First-principles data

NH2 adsorbed on amorphous SiO2 with 4.1 Si-CH3 per nm² (coverage 0.69 per nm², intact) was studied in r2SCAN+rVV10 (remark: not checked against measurements; one small patch, and a learned potential made the glass), where its E<sub>ads</sub> (negative for stable adsorption) equals -0.36 eV. Within ωB97M-V//r2SCAN+rVV10, Mo(NMe2)4 adsorbed on amorphous Al2O3 with 7.2 OH per nm² (coverage 0.90 per nm², intact) (remark: not checked against measurements; one small patch, and a learned potential made the glass; the surface is metastable, as it has a lower form; at best metastable, as a reacted form is lower in r2SCAN+rVV10) is found to have an E<sub>ads</sub> (negative for stable adsorption) of -1.66 eV. NF3 adsorbed on hydroxylated monoclinic HfO2(-111), with 2.3 terminal OH, 2.3 bridging OH and 2.3 H2O per nm² (coverage 0.76 per nm², intact) was studied in rev-vdW-DF2//r2SCAN+rVV10 (remark: not checked against measurements; at best metastable, as a reacted form is lower in r2SCAN+rVV10), where its E<sub>ads</sub> (negative for stable adsorption) equals -0.28 eV. Within HSE06-D3//r2SCAN+rVV10, CO adsorbed on β-Si3N4(0001) with 6.0 NH2 and 6.0 NH per nm² (coverage 0.67 per nm², intact) (remark: not checked against measurements; at best metastable, as a reacted form is lower in r2SCAN+rVV10) is found to have an E<sub>ads</sub> (negative for stable adsorption) of -0.18 eV. Within RPBE-D3//r2SCAN+rVV10, RuO4 adsorbed on Si(100)-(2×1), with one H on each dimer atom (coverage 0.85 per nm², intact) (remark: not checked against measurements; the gap nearly closes, so it's sensitive to the cell and method; at best metastable, as a reacted form is lower in r2SCAN+rVV10; a bond of the surface opens) is found to have an E<sub>ads</sub> (negative for stable adsorption) of -2.70 eV. Within rev-vdW-DF2, O2 adsorbed on Ru(0001) precovered with 2.9 tmm per nm² (1.02 nm² cell, tmm: trimethylenemethane) (remark: this method missed its lab check on clean surfaces; an adsorbed state may be short-lived) is found to have an adsorption energy (negative values indicate binding) of -2.26 eV. CF<sub>4</sub> on O-precovered Mo(110) (half monolayer, threefold hollows, 2×1 periodicity) (coverage 0.89 per nm², intact) was studied in r2SCAN+rVV10 (remark: not checked against measurements), where its E<sub>ads</sub> (negative for stable adsorption) equals -0.27 eV. RuCp2 adsorbed on TiN(111), with a full layer of O in the places of the next N (coverage 1.08 per nm², intact) was studied in vdW-DF2 (remark: not checked against measurements; an idealized termination; a bond of the surface opens), where its E<sub>ads</sub> (negative for stable adsorption) equals -1.09 eV.